Computed values

Formula, Symmetry, Method, Result, experimental value
PbBeMnO4, Pnma, r2SCAN+U, largest atomic moment 2.62 μB; magnetisation 0.00 T; lead of parallel spins over the best other order -1 meV per magnetic atom, -
Li8Hg3S6, "C2, #5", r2SCAN+rVV10, density 4.53 g/cm³; energy above competing phases 43 meV/atom; cohesive energy 3.06 eV/atom, -
Cr3OsH2, "P-6m2, #187", PBE, bulk modulus 279 GPa, -
Cd3Sb5O14, "R-3m, #166", r2SCAN, density 6.85 g/cm³; energy above competing phases 71 meV/atom; cohesive energy 3.99 eV/atom; states at Fermi level 0.08 per eV per atom, -
Hg3S2, "C2, #5", HSE06+D3, formation energy -0.17 eV per atom, -
ordered K0.5Na0.5FeO2, "Pc, #7", PBE, net magnetic moment 0.00 μB per atom, -
Cs2BaEuI6, "P3, #143", PBE, net magnetic moment 0.70 μB per atom, -
HfO2, "C2/m, #12", PBEsol, density 6.81 g/cm³, HfO2 (phase not stated): density = 10.108 g/cm³ (X-ray diffraction)
SiH3Cl, "Cmc21, #36", HSE06+D3, formation energy -0.35 eV per atom, -
K3VO4, "I-42m, #121", r2SCAN+D3, calculated band gap 4.24 eV, -
La4C, "Pm-3m, #221", r2SCAN, formation energy 0.04 eV per atom, -
MgMn2Te3, "P4/nmm, #129", r2SCAN+rVV10, density 4.76 g/cm³; energy above competing phases 47 meV/atom; cohesive energy 3.38 eV/atom, -
VTcCl6, "P-31c, #163", r2SCAN+U+rVV10, formation energy -1.25 eV per atom, -
Mn2Cu4InSn, "P4/mmm, #123", r2SCAN, largest atomic moment 3.97 μB; magnetisation 0.80 T; size of the spin polarisation at Fermi level 8 %; lead of parallel spins over the best other order 67 meV per magnetic atom, -
Cs6Au3Bi, "C2/m, #12", PBE, formation energy -0.29 eV per atom, -
LiNb3O6, "Immm, #71", r2SCAN+D4, volume 11.6 Å³ per atom, -